Ag1 Au1 Ca2 in Fm-3m, no. 225 / PBE / energy of formation -0.53 eV per atom